Computed values

r²SCAN+rVV10 predicts that a wurtzite Al0.75Y0.25N(0001) thin-film capacitor with its top and bottom Mo(110) electrodes shorted together (8 cation planes thick, ordered alloy with zigzag chains of the rarer cation, bcc Mo strained to fit the film, single domain, planes counted from the interface that the polarization points away from) (remark: not checked against measurements; the electrode is strained by up to 5.1%; an interface reacted) has an avg. cation Bader charge, cation plane no. 7 of 2.27 e and an avg. cation Bader charge, cation plane no. 8 of 1.86 e.
HISS predicts that a Co substitutional in cubic diamond (C) (net magnetization 0 μB (q = +1), 1 μB (q = 0)) (remark: such values missed their lab check) has a relaxation energy in charge state +1, from the equilibrium geometry of charge state 0 of 0.28 eV, a mean number of phonons emitted (Huang–Rhys factor) on relaxing in charge state +1 from the charge 0 geometry of 5.8, an effective phonon frequency ħΩ for charge state +1 in the +1/0 configuration coordinate diagram of 49 meV, a relaxation energy in charge state 0, from the equilibrium geometry of charge state +1 of 0.27 eV, a mean number of phonons emitted (Huang–Rhys factor) on relaxing in charge state 0 from the charge +1 geometry of 5.4 and an effective phonon frequency ħΩ for charge state 0 in the +1/0 configuration coordinate diagram of 50 meV.
DFT-r2SCAN predicts that Ti diffusion along the Σ7 (321)[-111] symmetric tilt grain boundary in fcc Al (remark: this method missed its lab check) has an Em^[-111] (Ti interstitial/interstitialcy) of 1.34 eV and an Em^[1-45] (Ti interstitial/interstitialcy) of 1.34 eV.
optB88-vdW//rev-vdW-DF2 predicts that the cyclo[CH2CH2CHCHCHCHCHCH]* → cyclo[CH2CHCHCHCHCHCHCH]* + H* step on η2-CuAl(001) (Al/Cu termination, axes b < c < a) (remark: the same calculation in rev-vdW-DF2 missed its lab check) has an Ea from the adsorbed reactant of 1.29 eV and an apparent activation barrier, referenced to the gas-phase reactant of -1.50 eV.
ωB97M-V/SMD//B3LYP-D4 predicts that the intermediate in the aqueous cleavage of the Si-O bond of Si(CH3)(OH)2-OSiH3 (a cluster model of a low-k organosilicate) by F⁻ (no further explicit waters, etchant at 1 mol/L, associative path; at this point: adduct) has a Si–O(leaving group) Wiberg bond index of 0.54, an IAO partial charge of the central Si of 1.81 e, an IAO-derived partial atomic charge on the O being displaced of -1.06 e and a bond order (Wiberg) of the new Si–F linkage of 0.41.
r²SCAN on HSE06 geometries gives substitutional Cr on the Si site in zinc-blende Si0.5Ge0.5 (F-43m) (ordered alloy, q = -1, S = 3/2, approximately C_3v symmetry) (remark: may be spin-contaminated) a total spin population on the Cr atoms of 3.47 electrons, a total spin population on the Ge atoms of -0.41 electrons and a total spin population on the Si atoms of -0.06 electrons.
DFT-HSE06 predicts that the Mg-H pair (Mg_B–H_i) in hexagonal BN (at the measured lattice, charge -1, spin 1/2, about Cs symmetry, nucleus: N with 1 H at 1.02 Å, 2 B at 1.44 Å and 1 Mg at 2.17 Å, 3.69 Å from the atom with the most spin) (remark: this charge is never the stable one) has an integrated p spin density inside the atomic PAW sphere of 0.016 electrons.
DFT-PBEsol gives a single Ga atom adsorbed on monolayer MoS2 (remark: the same calculation in r2SCAN+rVV10 missed its lab check on barriers) a lowest-barrier direction's hop activation energy of 0.158 eV.